Simulation summary

With DFT-r2SCAN, we obtain for the (110) face of SrAuAs in I41md (7.7 Å film) a mean distance to the nearest neighbour of 2.733 Å, a distance between the film's outermost nuclei of 6.906 Å and a shortest distance between two atoms of 2.462 Å.
Calculations on Re2Al in I4/mmm with DFT (LDA) yield a density of states within about 0.4 eV of the Fermi level of 0.439 states/eV per atom.
With DFT-r2SCAN, we obtain for the (001) face of ordered GaAs0.5Sb0.5 in P21 (10.9 Å film) a surface energy of 0.39 J/m².
With DFT-PBEsol, we obtain for the (110) face of Hf2Nb2Zn in I4/mmm (4.7 Å film) a density of states within about 0.2 eV of the Fermi level of 1.055 states/eV per atom.